Calculated properties

Calculations on the reaction Ti(N(CH3)2)4* + H* → Ti(N(CH3)2)3* + HN(CH3)2* on Si-terminated TiSi(210) (axes b < c < a) with rev-vdW-DF2 yield a Ti-N distance in the transition state (breaking bond) of 3.82 Å, a N-H distance in the transition state (forming bond) of 1.49 Å, a magnitude of the transition state's imaginary frequency (rigid slab) of 1152 cm-1, a net Bader charge on the adsorbate in the transition state of -0.22 e and a zero-point correction to the forward barrier of -0.04 eV.

Calculations on the reaction Ti(N(CH3)2)* + H* → Ti* + HN(CH3)2* on N/Ti-terminated TiN(100) with rev-vdW-DF2 (remark: the saddle is only one stage's, and another may be higher; DFT didn't follow the whole path) yield a Ti-N distance in the transition state (breaking bond) of 3.82 Å, a N-H distance in the transition state (forming bond) of 1.02 Å, a magnitude of the transition state's imaginary frequency (rigid slab) of 110 cm-1, a net Bader charge on the adsorbate in the transition state of 0.37 e and a zero-point correction to the forward barrier of 0.15 eV.

Calculations on the reaction Ti(N(CH3)2)Cl2* → TiCl2* + N(CH3)2* on Al-terminated γ-TiAl(110) with rev-vdW-DF2 yield a Ti-N distance in the transition state (breaking bond) of 3.32 Å, a magnitude of the transition state's imaginary frequency (rigid slab) of 116 cm-1, a net Bader charge on the adsorbate in the transition state of -1.28 e and a zero-point correction to the forward barrier of -0.03 eV.

Calculations on the reaction Ti(N(CH3)2)2* → Ti(N(CH3)2)* + N(CH3)2* on Si/Ti-terminated C54-TiSi2(131) (axes a < b < c) with rev-vdW-DF2 yield a Ti-N distance in the transition state (breaking bond) of 3.66 Å, a magnitude of the transition state's imaginary frequency (rigid slab) of 138 cm-1, a net Bader charge on the adsorbate in the transition state of -0.07 e and a zero-point correction to the forward barrier of -0.01 eV.